DFT results

1. wurtzite aluminum nitride, Y at the Al position complexed with Hf at the Al position (Y_Al–Hf_Al), charge -1, spin 1, about Cs symmetry, nucleus: N with 2 Al at 1.80 Å, 1 Hf at 2.12 Å and 1 Y at 2.20 Å, 2.12 Å from the atom with the most spin: HSE06 hybrid DFT ¹⁴N Fermi contact hyperfine constant -0.66 MHz, dipolar hyperfine coupling T of ¹⁴N (A∥ = A_iso + 2T) -0.98 MHz, ¹⁴N nuclear quadrupole coupling constant -1.00 MHz, EFG asymmetry parameter η 0.08, site spin magnetisation (Voronoi-cell integration) 0.118 electrons, p contribution to the site's PAW-sphere spin magnetisation 0.021 electrons
2. polar Pca2₁ HfO2 with cation-site fractions of 6.25% La and 6.25% Ta, (001)-oriented film at +2% epitaxial strain, biaxial, one Hf28La2Ta2O64 special quasirandom structure, uniform switching through the t-phase: HSE06 on r²SCAN+rVV10 geometries (remark: the tetragonal structure is no minimum here, so the path may pass by others) calculated band gap Eg (at the transition state) 5.58 eV
3. monoclinic zirconia, Tc at the Zr position (Tc_Zr), total spin moment of 3 μB in the 0 charge state and 2 μB in the -1 charge state: DD-r²SCAN (remark: from an extrapolated curve; such barriers missed their lab check, and real ones can be far lower) classical electron trapping barrier from configuration-coordinate potential energy curves, defect charge 0 before capture 0.21 eV
4. ZrCl4 adsorbed on Al-terminated D023-ZrAl3(110): rev-vdW-DF2 ΔE_ZPE,ads 0.02 eV, total net Bader charge summed over the adsorbate atoms -1.52 e, adsorbate-induced work function change, one adsorbate per 1.47 nm² 0.18 eV, maximum harmonic vibrational wavenumber of the adsorbate 292 cm⁻¹
5. Si3N4/GaN system (polar GaN orientations), N vacancy (charge -1; 5.1 Å into the amorphous Si3N4 from the interface at the Ga face (0001) of GaN; nearest its centre are Si at 1.7 Å, Si at 2.0 Å and N at 2.7 Å) in a stack: PBEsol on HSE06 geometries (remark: atoms' shifts narrowly missed their lab check; one small model of the interface; includes a wider rearrangement of the stack; atoms move off their sites; a lower structure may be missing) initial-state contribution to the defect-induced Si 2p binding-energy shift of an atom 3.0 Å from the defect's center -0.91 eV, change in N 1s binding energy on introducing the defect (initial-state model, single-atom value, 3rd highest among 3 kinds of site 3.1 Å from the defect centre) -0.80 eV, defect-induced N 1s XPS binding energy shift in the initial-state approximation for an atom located 3.1 Å from the center of the defect, ranked 2nd of the 3 types there in descending order of value -0.52 eV, initial-state N 1s BE shift due to the defect for the atom with the highest of 3 distinct values 3.1 Å from its center -0.41 eV, initial-state contribution to the defect-induced Si 2p binding-energy shift of an atom 3.1 Å from the defect's center -0.55 eV, initial-state contribution to the defect-induced N 1s binding-energy shift of an atom 3.2 Å from the defect's center -0.32 eV
6. polar Pca2₁ Hf0.5Zr0.5O2 with cation-site fractions of 6.25% Y and 6.25% Ta, (001) film, -2% biaxial strain, Hf14Zr14Y2Ta2O64 SQS cell, homogeneous polarization switching via Pbcm with O crossing the cation planes: DFT-LDA (remark: the same calculation in r2SCAN+rVV10 missed its lab check; real films switch at far lower fields) intrinsic Ec from the steepest slope of the path (forward) 20.5 MV/cm, intrinsic Ec from the steepest slope of the path (backward) 21.0 MV/cm
7. amorphous Ga-Zn-O with Ga:Zn = 1:2, Ga atom (neighbours O at 1.80, 1.87, 1.89 and 1.89 Å; nearest metal Zn at 2.96 Å; 3.85 Å from the defect) at interstitial H (charge +1; as a hydroxyl; nearest metals Zn at 2.4 Å, Zn at 2.5 Å, Ga at 2.6 Å, Zn at 2.7 Å and Ga at 3.4 Å): HSE06 ΔSCF on r²SCAN geometries (remark: not checked against measurements; a learned potential made the glass; includes a lasting rearrangement of the glass; without the cell's charged background, about 0.2 eV higher per unit of positive charge) Ga 2p XPS binding energy shift vs. the mean over Ga atoms in the defect-free film -0.04 eV
8. amorphous SiO2 with 4.1 OH per nm², reaction (O)2Sn(NMe2)2* + H2O → (O)2Sn(NMe2)(OH)* + HNMe2 (co-reactant's ligand exchange; following O-H* + Sn(NMe2)4 → O-Sn(NMe2)3* + HNMe2 and then O-H* + O-Sn(NMe2)3* → (O)2Sn(NMe2)2* + HNMe2; the grafted Sn is bonded to two O of the surface), 1.45 nm² cell: r²SCAN+rVV10 (remark: one patch of a glass that a learned potential made; so low a frequency is only rough) lower bound on the imaginary frequency of the transition state 56 cm⁻¹
9. clean m-HfO2(001), Ti atom (bonded to 4 Cl, and to O of the surface) of intact adsorbed TiCl4, surface coverage 0.95 nm⁻²: HSE06 ΔSCF on r²SCAN+rVV10 geometries (remark: not checked against measurements; the surface is metastable, as it has a lower form; at best metastable, as a reacted form is lower; less sure, as electrons probably drifted into a level that the hole pulls down; less sure for a transition metal in a compound) Ti 2p3/2 binding energy shift relative to Ti bonded to 4 Cl in gas-phase TiCl4 -1.30 eV
10. clean β-Ga2O3(010) surface, intact adsorbed HfCl4, surface coverage 0.73 nm⁻²: r²SCAN on r²SCAN+rVV10 geometries (remark: the surface is metastable, as it has a lower form; at best metastable, as a reacted form is lower; a bond of the surface opens) change in vacuum level on adsorption (after minus before) 0.43 eV
11. Ge(110) with a monolayer of H (one on each outermost Ge atom), etch step (*Ge)(*GeH)2GeF + F2(g) → (*GeH)2GeF2 + *GeF (F2 breaking the Ge-Ge back bond), 1.36 nm² slab model: HSE06-D3(BJ)//r²SCAN+rVV10 (remark: its k-points omit Γ, so the gap may be too wide) calculated band gap of the thin slab before the reaction step, including surface states 2.47 eV, vacuum-referenced highest occupied eigenvalue of the slab prior to the step -5.36 eV, slab conduction band minimum (CBM) including surface states, relative to vacuum, before reaction -2.88 eV, calculated band gap Eg of the thin slab after reaction (surface states included, any gas-phase product removed) 2.45 eV, E_HOMO of the reacted slab (E_vac = 0, any gas product removed) -5.88 eV, lowest unoccupied orbital energy ε_LUMO of the slab relative to E_vac (post-step, any volatile product removed) -3.43 eV
12. monoclinic ZrO2(010) between TiN(001) electrodes, Zr atom (bonded to 4 O at 2.02 to 2.17 Å and 1 N at 2.22 Å; 2.0 Å from the defect's centre; 2.3 Å into the monoclinic ZrO2(010) from the electrode's outer plane) at an O vacancy (2.0 Å into the monoclinic ZrO2(010) from the electrode's outer plane) in a stack: r2SCAN meta-GGA (remark: one small model of the interface; the stack has a lower, rebuilt form; the stack's own moments are left out) Bader charge on Zr in the ground state 2.29 e, screening charge (electrons gained) on the core-hole atom in bands within roughly 1 eV of EF 0.74
13. wurtzite gallium nitride (P63mc), F at the N position complexed with As at the N position (F_N–As_N), charge +1, spin 1/2, about C1 symmetry, nucleus: Ga with 3 N at 1.93 to 1.94 Å and 1 As at 2.31 Å, 3.69 Å from the atom with the most spin: PBEsol on HSE06 geometries (remark: this charge is never the stable one) ⁶⁹Ga nuclear quadrupole coupling eQV_zz/h 8.16 MHz, site spin magnetisation (Voronoi-cell integration) 0.011 electrons
14. Co(CO)3(NO)* on Co/Si-terminated CoSi(100) with Si* preadsorbed at 13.7 nm⁻², lateral cell area: 1.17 nm²: rev-vdW-DF2 (remark: an adsorbed state may be short-lived) nearest-neighbour Co_ads–Si_surf distance 2.39 Å, nearest-neighbour N_ads–Si_surf distance 1.77 Å, nearest-neighbour O_ads–Si_surf distance 1.72 Å, longest cobalt-carbon bond length in the adsorbate 1.82 Å, carbon–oxygen bond length in the adsorbate 1.15 Å, cobalt–nitrogen bond length in the adsorbate 2.01 Å
15. C (Fd-3m), S on C's site next to interstitial C, charge +2, C1 symmetry, local vibrational mode: the 2nd highest of 3 found about its light atoms, mostly of atoms other than the defect's C: r2SCAN meta-GGA fractional contribution to the mode kinetic energy from one C neighbor 1.30 Å from the defect's C 0.44, normalised kinetic energy distribution (KED) weight of the C atom contributing more to the mode out of 2 nearby 0.36, squared amplitude of the normalized mass-weighted eigenvector on a nearby C atom (smaller value of 2 such atoms) 0.09, fractional contribution to the mode kinetic energy from one C neighbor 1.45 Å from the defect's C 0.04
16. titanium-doped Hf0.5Zr0.5O2 in the polar Pca2_1 phase, Ti on 12.5% of cation sites, (001) film, +2% biaxial strain, Hf14Zr14Ti4O64 SQS cell, homogeneous polarization switching with polar and spacer layers interchanged: DFT-LDA (remark: not checked against measurements) ferroelectric switching energy barrier 4.8 meV per formula unit, energy difference between the reversed and initial states at fixed dopant positions -1.6 meV per formula unit, Psp (half the switching charge along c) 45.4 μC/cm²